Compound & Method & Remark & Formation energy relative to Ni(s), CH$_4$(g), H$_2$O(g), NH$_3$(g) and H$_2$(g) [eV] \\
\hline
Ni(CH3N(CH3)CH2C(CH3)O) adsorbed on Al/Ni-terminated NiAl(110) & rev-vdW-DF2 & this method missed its lab check & 4.50 \\